Computed values

Compound & System & Method & Remark & Result \\
\hline
bare Ru(0001) surface & reaction Ru(tmm)(CO)3 → Ru(tmm)(CO)2* + CO* (Ru(tmm)(CO)3 = tricarbonyl(trimethylenemethane)ruthenium) at a full inhibitor layer of imidazole (bound by imidazole → C3H3N2* + ½ H2; 4.4 per nm²), 1.57 nm² cell & r²SCAN+rVV10 & a spectator ligand has slipped on or left its metal; the inhibitors move aside, over an unknown barrier & Bader charge of the reacting C atom at the transition state 0.64 e \\
bare W(110) surface & reaction ZrCp(NMe2)3 → C11H22N3Zr* + H* (by C-H scission; ZrCp(NMe2)3 = (cyclopentadienyl)tris(dimethylamido)zirconium) at a full inhibitor layer of aniline (bound by aniline → C6H6N* + ½ H2; 2.7 per nm²), less one molecule per cell,, 1.48 nm² cell & r²SCAN+rVV10 & - & Bader charge of the reacting C atom at the transition state -0.56 e; Bader charge of the reacting H atom at the transition state -0.19 e \\